[r2SCAN+rVV10] clean (0001) facet of Ru, reaction Ru(acac)2(CO)2 → Ru(acac)2(CO)* + CO* (Ru(acac)2(CO)2 = bis(acetylacetonato)dicarbonylruthenium) at a full inhibitor layer of acetylacetone (enol) (bound by Hacac → C5H7O2* + ½ H2; 2.5 per nm²), less one molecule per cell,, lateral cell area: 1.57 nm² (remark: not checked against measurements): transition-state energy (relative to the separated reactants) = -1.57 eV, activation barrier (from the adsorbed state) = 0.41 eV, shift of the transition-state energy by the inhibitor (inhibited less uninhibited surface, each at its best site) = 2.25 eV, reaction energy (from the separated reactants to the adsorbed products) = -1.70 eV
[transition-state theory on rev-vdW-DF2//r2SCAN+rVV10] β-Si3N4(0001) with 6.0 OH and 6.0 NH per nm², carrying the product of O-H* + Mo(PhEt)2 → O-Mo(PhEt)(PhEt·H)*, H2 adsorbed, lateral cell area: 1.50 nm² (remark: not checked against measurements; the reference surface relaxed to a lower form; the slab has a lower form): log10 of the rate constant of molecular desorption in s⁻¹ (150 °C) = 12.9, log10 of the rate constant of molecular desorption in s⁻¹ (250 °C) = 12.9, log10 of the rate constant of molecular desorption in s⁻¹ (350 °C) = 12.9, log10 of the rate constant of molecular desorption in s⁻¹ (450 °C) = 12.8
[optB88-vdW//r2SCAN+rVV10] amorphous HfO2 with 6.7×10¹⁴ OH/cm², reaction O-H* + MoCp2H2 → O-MoH(C5H5)2* + H2 (MoCp2H2 = bis(cyclopentadienyl)dihydridomolybdenum), lateral cell area: 1.19 nm² (remark: r2SCAN+rVV10 missed its lab check on barriers; one patch of a glass that a learned potential made): activation barrier (from the adsorbed state) = 2.02 eV, transition-state energy (relative to the separated reactants) = 0.60 eV
[optB88-vdW//r2SCAN+rVV10] clean (100) facet of Cu, reaction Hf(NMe2)4 → C8H23HfN4* + H* (by C-H scission; Hf(NMe2)4 = tetrakis(dimethylamido)hafnium) at a full inhibitor layer of aniline (bound by aniline → C6H6N* + ½ H2; 3.9 per nm²), lateral cell area: 1.01 nm² (remark: not checked against measurements): transition-state energy (relative to the separated reactants) = 0.77 eV, activation barrier (from the adsorbed state) = 1.81 eV, reaction energy (from the separated reactants to the adsorbed products) = 0.00 eV
[transition-state theory on ωB97M-V//r2SCAN+rVV10] amorphous Al2O3 with 7.2 OH per nm², reaction O-H* + MoO2(acac)2 → O-MoO2(acac)* + Hacac (MoO2(acac)2 = bis(acetylacetonato)dioxomolybdenum) at a full inhibitor layer of acetic acid (bound by AcOH + OH* → C2H3O2* + H2O; 5.4 per nm²), 1.11 nm² cell, gas at 10 Pa (remark: not checked against measurements; crowded by its periodic images; one patch of a glass that a learned potential made; the inhibitors move aside, over an unknown barrier; the reference layer relaxed to a lower form; the slab has a lower form; with estimated vibrations): log10 of the net rate per site in s⁻¹, ignoring competing reactions (150 °C) = -25.0, log10 of the net rate per site in s⁻¹, ignoring competing reactions (250 °C) = -21.1, log10 of the net rate per site in s⁻¹, ignoring competing reactions (350 °C) = -18.5
[rev-vdW-DF2//r2SCAN+rVV10] H-terminated 4H-SiC(0001) (one H per surface Si atom), bis(ethylbenzene)molybdenum adsorbed, lateral cell area: 0.98 nm² (remark: not checked against measurements; a structure isn't fully relaxed; crowded by its periodic images; on the hexagonally stacked one of this polytype's two terraces): molecular adsorption energy (negative if bound) = -0.74 eV
[transition-state theory on r2SCAN+rVV10] clean (110) facet of W, reaction [C6H5N]H* + Mo(NMe2)4 → [C6H5N]Mo(NMe2)3* + HNMe2 (Mo(NMe2)4 = tetrakis(dimethylamido)molybdenum) at a full inhibitor layer of aniline (bound by aniline → C6H6N* + ½ H2; 2.7 per nm²), less one molecule per cell,, surface cell area 1.48 nm², p = 10 Pa (remark: not checked against measurements; its electronic state is in doubt; with estimated vibrations): log10 of the net rate per site in s⁻¹, ignoring competing reactions (150 °C) = -6.6, log10 of the net rate per site in s⁻¹, ignoring competing reactions (250 °C) = -6.5, log10 of the net rate per site in s⁻¹, ignoring competing reactions (350 °C) = -6.4
[ωB97M-V//r2SCAN+rVV10] amorphous SiO2 with 4.1 OH per nm², reaction [C4H12NSi]* + RuCpEt(CO)2 → [C4H12NSi]Ru(C5H5)Et(CO)* + CO (RuCpEt(CO)2 = dicarbonyl(cyclopentadienyl)(ethyl)ruthenium) at a full inhibitor layer of bis(dimethylamino)dimethylsilane (bound by SiMe2(NMe2)2 + H* → SiC4H12N* + C2H7N; 2.1 per nm²), less one molecule per cell,, 1.45 nm² cell (remark: not checked against measurements; one patch of a glass that a learned potential made; the reference layer relaxed to a lower form; the slab has a lower form): reaction energy (from the separated reactants to the adsorbed products) = 0.56 eV, reaction energy (from the separated reactants to the separated products) = 0.78 eV
[transition-state theory on rev-vdW-DF2//r2SCAN+rVV10] TiN (100), bare, bis(ethylcyclopentadienyl)ruthenium adsorbed on a full inhibitor layer of CF3C2H4SH (bound by CF3C2H4SH → C3H4SF3* + ½ H2; 5.6 per nm²), surface cell area 1.78 nm², p = 10 Pa (remark: not checked against measurements; with estimated vibrations): log10 of the equilibrium fractional coverage by the intact molecule, ignoring reactions (250 °C) = -9.1
[r2SCAN+rVV10] clean (111) facet of Pt, reaction HfCp(NMe2)3 → C11H22HfN3* + H* (by C-H scission; HfCp(NMe2)3 = (cyclopentadienyl)tris(dimethylamido)hafnium), lateral cell area: 1.07 nm² (remark: not checked against measurements; its electronic state is in doubt): reaction energy (from the separated reactants to the adsorbed products, with the surface annealed) = -3.73 eV
[rev-vdW-DF2//r2SCAN+rVV10] amorphous WO3 with 4.1 OH per nm² (a model of tungsten's native oxide) on which MoOF4 has reacted with a surface O-H* to give O-MoOF3* and HF, reaction MoOF3* + H2 → MoHOF2* + HF, lateral cell area: 1.46 nm² (remark: not checked against measurements; one patch of a glass that a learned potential made; the precursor's own reaction is doubtful): activation barrier (from the adsorbed state) = 1.44 eV, transition-state energy (relative to the separated reactants) = 1.27 eV, reaction energy (from the separated reactants to the adsorbed products) = 1.10 eV, reaction energy (from the separated reactants to the separated products) = 1.55 eV, reaction energy (from the separated reactants to the separated products, with the surface annealed) = 1.26 eV, desorption energy of the gaseous product = 0.45 eV
[rev-vdW-DF2//r2SCAN+rVV10] clean (111) facet of Rh, full inhibitor layer of (dimethylamino)trimethylsilane (bound by SiMe3(NMe2) → SiC5H14N* + ½ H2), 0.99 nm² supercell, coverage of 2.0 molecules/nm² (remark: r2SCAN+rVV10 missed its lab check on layers' densities and losses; its electronic state is in doubt): mean reaction energy per molecule = -0.60 eV
[transition-state theory on optB88-vdW//r2SCAN+rVV10] native cobalt oxide, modelled as wurtzite CoO(0001) with 5.7 bridging OH/nm², reaction O-H* + Ru(PhEt)(Et-chd) → O-Ru(PhEt)(Et-chd·H)* (Ru(PhEt)(Et-chd) = (1-ethyl-1,4-cyclohexadiene)(ethylbenzene)ruthenium), surface cell area 1.40 nm², p = 10 Pa (remark: r2SCAN+rVV10 missed its lab check on sticking probabilities; a lower path may exist; crowded by its periodic images; this method nearly closes the oxide's gap; with estimated vibrations): log10 of the rate constant of the reaction from the adsorbed state in s⁻¹ (250 °C) = 2.2
[transition-state theory on optB88-vdW//r2SCAN+rVV10] H/Si0.5Ge0.5(100)-(2×1) (two H per dimer, one on each atom), reaction Ge-H* + RuCp2 → Ge-Ru(C5H5)* + CpH (RuCp2 = bis(cyclopentadienyl)ruthenium), surface cell area 1.22 nm², p = 10 Pa (remark: r2SCAN+rVV10 missed its lab check on sticking probabilities; one random arrangement of the alloy; with estimated vibrations): log10 of the net rate per site in s⁻¹, ignoring competing reactions (150 °C) = -16.5, log10 of the net rate per site in s⁻¹, ignoring competing reactions (250 °C) = -12.4, log10 of the net rate per site in s⁻¹, ignoring competing reactions (350 °C) = -9.7, log10 of the net rate per site in s⁻¹, ignoring competing reactions (450 °C) = -7.7
[rev-vdW-DF2//r2SCAN+rVV10] (0001) facet of wurtzite-type ZnO bearing 5.6 bridging hydroxyl (OH) groups per square nanometer, reaction Ru(EtCp)2 → Ru(EtCp)* + EtCp* (Ru(EtCp)2 = bis(ethylcyclopentadienyl)ruthenium) at a full inhibitor layer of butanethiol (bound by BuSH + OH* → C4H9S* + H2O; 5.5 per nm²), lateral cell area: 1.44 nm² (remark: not checked against measurements; from a constrained structure, not a true saddle; the polar slab has an unscreened field): transition-state energy (relative to the separated reactants) = 9.89 eV, activation barrier (from the adsorbed state) = 10.32 eV, shift of the transition-state energy by the inhibitor (inhibited less uninhibited surface, each at its best site) = 9.11 eV
[ωB97M-V//r2SCAN+rVV10] amorphous Ta2O5 with 4.7 OH per nm² after the reaction O-H* + MoCp2H2 → O-MoH(C5H5)2* + H2, reaction MoH(C5H5)2* + H2 → MoH2(C5H5)* + CpH, lateral cell area: 1.27 nm² (remark: not checked against measurements; one patch of a glass that a learned potential made; the precursor's own reaction is doubtful; the slab has a lower form): activation barrier (from the adsorbed state) = 2.42 eV, transition-state energy (relative to the separated reactants) = 2.32 eV, reaction energy (from the separated reactants to the adsorbed products) = 0.72 eV, reaction energy (from the separated reactants to the separated products) = 2.22 eV, reaction energy (from the separated reactants to the separated products, with the surface annealed) = 2.04 eV, desorption energy of the gaseous product = 1.49 eV
[rev-vdW-DF2//r2SCAN+rVV10] OH-terminated a-MoO3 (4.1 OH/nm²) as a model for molybdenum native oxide, reaction O-H* + MoCl5 → O-MoCl4* + HCl at a full inhibitor layer of pyridine (bound by pyridine → C5H4N* + H*; 2.0 per nm²), lateral cell area: 1.46 nm² (remark: not checked against measurements; a structure isn't fully relaxed; one patch of a glass that a learned potential made): reaction energy (from the separated reactants to the separated products) = -1.05 eV
[transition-state theory on HSE06-D3(BJ)//r2SCAN+rVV10] hydroxylated monoclinic ZrO2(-111), with 4.5 bridging OH per nm², reaction Mo(cht)(CO)3 → Mo(cht)(CO)2* + CO (Mo(cht)(CO)3 = tricarbonyl(cycloheptatriene)molybdenum), 1.33 nm² cell, gas at 10 Pa (remark: r2SCAN+rVV10 missed its lab check on sticking probabilities; a lower, reacted state exists; includes a rearrangement of the surface; the saddle may be that of another motion; with estimated vibrations): Arrhenius activation energy of the reaction from the adsorbed state (250 °C) = 1.88 eV, log10 of the rate constant of the reaction from the adsorbed state in s⁻¹ (250 °C) = -5.5
[optB88-vdW//r2SCAN+rVV10] clean (110) facet of Mo, reaction MoF6 → MoF4* + F* + F* at a full inhibitor layer of butanethiol (bound by BuSH → C4H9S* + ½ H2; 5.9 per nm²), less one molecule per cell,, lateral cell area: 1.54 nm² (remark: not checked against measurements; from a constrained structure, not a true saddle; the inhibitors move aside, over an unknown barrier): transition-state energy (relative to the separated reactants) = -2.41 eV
[transition-state theory on r2SCAN+rVV10] NiAl (110), bare, HfCl4 adsorbed on a full inhibitor layer of aniline (bound by aniline → C6H6N* + ½ H2; 4.3 per nm²), less one molecule per cell,, surface cell area 0.92 nm², p = 10 Pa (remark: not checked against measurements; with estimated vibrations): log10 of the equilibrium fractional coverage by the intact molecule, ignoring reactions (250 °C) = -7.5
[optB88-vdW//r2SCAN+rVV10] Cu2O(100) with 5.6 bridging OH per nm² (a model of copper's native oxide), carrying the product of O-H* + Mo(NMe2)4 → O-Mo(NMe2)3* + HNMe2, H2 adsorbed, 1.43 nm² cell (remark: not checked against measurements): molecular adsorption energy (negative if bound) = -0.04 eV
[transition-state theory on r2SCAN+rVV10] H-passivated Si(100)-2×1 with each dimer atom bonded to one H, reaction C4H10O3P* + H2O → BuPO3H2 + OH* at a full inhibitor layer of butylphosphonic acid (bound by BuPO3H2 + H* → PC4H10O3* + H2; 5.1 per nm²), surface cell area 1.18 nm², p = 10 Pa (remark: this method missed its lab check on layers' densities and losses): log10 of the net rate per site in s⁻¹, ignoring competing reactions (150 °C) = -6.9, log10 of the net rate per site in s⁻¹, ignoring competing reactions (250 °C) = -5.5, log10 of the net rate per site in s⁻¹, ignoring competing reactions (350 °C) = -4.6, log10 of the net rate per site in s⁻¹, ignoring competing reactions (450 °C) = -3.9
[optB88-vdW//r2SCAN+rVV10] hydroxylated h-La2O3(0001) with 10.0 OH nm⁻², reaction [C6H6N]* + HfCl4 → Cl* + [C6H6N]HfCl3 at a full inhibitor layer of aniline (bound by aniline + OH* → C6H6N* + H2O; 3.3 per nm²), lateral cell area: 1.20 nm² (remark: not checked against measurements; from a constrained structure, not a true saddle; the constraint may raise the top; the products lie above the transition state; the slab has a lower form; the surface has many forms, and lower ones may exist): transition-state energy (relative to the separated reactants) = -0.38 eV